Calculated properties

Within HSE06 hybrid DFT, V2Ru3Ge (Cmmm) is found to have a theoretical band-gap energy of 0.00 eV.
La3YSb2 (Immm) was studied in r2SCAN+rVV10, where its Fermi-level density of states g(E$_F$) in the presence of SOC equals 0.85 per eV per atom.
Within r2SCAN meta-GGA, Ru$_3$HfSc$_2$Si$_3$ (Amm2, no. 38) is found to have a Fermi-level density of states g(E$_F$) in the presence of SOC of 0.26 per eV per atom and an E$_{coh}$ (SOC) of 6.12 eV per atom.
PtNiCo$_2$N (P4/mmm, no. 123) was studied in r2SCAN meta-GGA, where its ε″ (interband, 0.5 eV) equals 58, its ε″ (interband, 0.75 eV) equals 46, its ε″ (interband, 1 eV) equals 33, its ε″ (interband, 1.25 eV) equals 31, its ε″ (interband, 1.5 eV) equals 32 and its ε″ (interband, 2 eV) equals 24.
NiNbB$_3$ (Cmcm, no. 63) was studied in r2SCAN meta-GGA, where its magnitude of e²qQ/h at the Ni site equals 16.4 MHz and its position of the highest-frequency peak in the nickel NQR spectrum equals 8.74 MHz.
Rh$_5$CuS$_8$ (F$\bar{4}$3m, no. 216) was studied in r2SCAN meta-GGA, where its d ln μ/d ln V of the magnetic moment μ equals 4.55 and its bulk modulus of elasticity equals 121 GPa.
Within r2SCAN meta-GGA, SnCu$_2$Sr (R$\bar{3}$m, no. 166) is found to have a width of the hyperbolic region of 0.03 eV and a mean imaginary part of the interband dielectric function from 800 to 2500 nm of 18.
In experiments on MoO3 (Pnma), the refractive index is 2.3 and the electronic permittivity is 5 (300 K, average over directions). molybdite (molybdenum(VI) oxide) was studied in r2SCAN+rVV10 shifted to the HSE06 gap, where its refractive index n (λ → ∞) equals 2.32, its electronic part of the relative permittivity (ε$_{el}$) equals 5.38, its index of refraction at 589 nm equals 2.41, its optical anisotropy Δn in the long-wavelength limit equals 0.113, its Δn(589 nm) equals 0.116 and its ν$_d$ equals 20.
Within HSE06 hybrid DFT, VCrAsO$_6$ (P4$_2$nm, no. 102) is found to have a theoretical min. direct gap of 2.55 eV.
MgY$_4$ (I4/mmm, no. 139) was studied in r2SCAN meta-GGA, where its DOS at E$_F$ equals 0.86 per eV per atom.
Within r2SCAN meta-GGA, RhScBa$_2$O$_6$ (Fm$\bar{3}$m, no. 225) is found to have an ε″ (interband, 0.5 eV) of 2.1, an ε″ (interband, 0.75 eV) of 0.33, an ε″ (interband, 1 eV) of 0.42, an ε″ (interband, 1.25 eV) of 2.4, an ε″ (interband, 1.5 eV) of 3.9 and an ε″ (interband, 2 eV) of 3.9.
CrPt$_2$Se$_6$ (C2/m, no. 12) was studied in r2SCAN+rVV10, where its mean Bader charge on platinum atoms equals 0.17 e, its mean Bader charge on chromium atoms equals 1.22 e and its mean Bader charge on selenium atoms equals -0.26 e.